WC run on intermetallic NiFe (#12), [001] axis strained uniaxially by -1.6% finished: density of states within about 0.2 eV of the Fermi level = 0.868 states/eV per atom, mean Fermi velocity = 2.995 10⁵ m/s, spin polarisation near the Fermi level = -60.97 %, largest spin moment on one atom = 2.624 μB; vs expt.: unstrained Fe0.5Ni0.5 (alloy, Fm-3m): ordered moment 2.54 μB (single crystal, for Fe, 300 K, disordered, neutron scattering)
revPBE run on intermetallic AgPdAl2 (#225), with the lattice vectors of LiPdAl2 finished: density of states within about 0.2 eV of the Fermi level = 0.198 states/eV per atom, mean Fermi velocity = 12.86 10⁵ m/s
DFT (LDA) run on zirconium telluride (ZrTe2) (#164) finished: density of states within about 0.2 eV of the Fermi level = 0.335 states/eV per atom, mean Fermi velocity = 5.579 10⁵ m/s
DFT-PBEsol run on MgGeSi2N4 (#82), at 8 GPa finished: density of states within about 0.2 eV of the Fermi level = 0.058 states/eV per atom
DFT (LDA) run on TaC (Fm-3m), on the lattice of PaC finished: density of states within about 0.2 eV of the Fermi level = 0.498 states/eV per atom, mean Fermi velocity = 6.800 10⁵ m/s
DFT-r2SCAN run on intermetallic Au3CuSn4 (#12) finished: density of states within about 0.2 eV of the Fermi level = 0.317 states/eV per atom
DFT-PBE run on hafnium cobalt silicide (HfCoSi) (#216) finished: density of states within about 0.2 eV of the Fermi level = 1.386 states/eV per atom, mean Fermi velocity = 1.766 10⁵ m/s, spin polarisation near the Fermi level = -28.55 %, largest spin moment on one atom = 0.455 μB, Drude plasma energy (mean over directions) = 3.014 eV, resistivity times mean free path, ρλ (mean over directions) = 12.13 10⁻¹⁶ Ω m²
DFT-PBE run on chromium titanium zirconium nitride (CrTiZrN3) (#44), -0.5% isotropic strain within the (001) plane finished: density of states within about 0.2 eV of the Fermi level = 0.357 states/eV per atom, spin polarisation near the Fermi level = -15.78 %, largest spin moment on one atom = 2.099 μB, energy relative to the unstrained cell = 0.799 meV/atom, mean in-plane stress, positive in tension = -2.396 GPa
DFT-PBEsol run on intermetallic AgCu4CoSn2 (#160) finished: density of states within about 0.2 eV of the Fermi level = 0.473 states/eV per atom
DFT-r2SCAN run on intermetallic Li2Ga (#63), +1.5% isotropic strain within the (010) plane finished: density of states within about 0.2 eV of the Fermi level = 0.215 states/eV per atom, energy relative to the unstrained cell = 1.172 meV/atom, mean in-plane stress, positive in tension = 1.191 GPa
AM05 run on intermetallic Rh3Cu (#47) finished: density of states within about 0.2 eV of the Fermi level = 1.258 states/eV per atom, mean Fermi velocity = 2.882 10⁵ m/s
WC run on bismuth antimonide (BiSb) (#216) finished: density of states within about 0.2 eV of the Fermi level = 0.502 states/eV per atom